Simulation summary

## diamond-cubic Ge (Fd-3m, #227), N_Ge–C_Ge complex, at the measured lattice, charge -2, spin 1/2, about C1 symmetry, nucleus: Ge with 4 Ge at 2.45 to 2.48 Å, 4.32 Å from the atom with the most spin
PBEsol on HSE06 geometries results
remark: probably depends on the cell's size; the isotropic part lacks core polarization
isotropic hyperfine coupling A_iso of the ⁷³Ge nucleus: -5.58 MHz
b(⁷³Ge) (hyperfine tensor with A∥ = a + 2b): -1.77 MHz

## rutile GeO2, Zn_Ge, charge -1, spin 1/2, about D2h symmetry, nucleus: Ge with 6 O at 1.87 to 1.91 Å, 5.32 Å from the atom with the most spin, mean of 4 alike
PBEsol on HSE06 geometries results
remark: not a gapped ground state in this method; the isotropic part lacks core polarization
isotropic hyperfine coupling A_iso of the ⁷³Ge nucleus: 0.79 MHz
b(⁷³Ge) (hyperfine tensor with A∥ = a + 2b): -0.02 MHz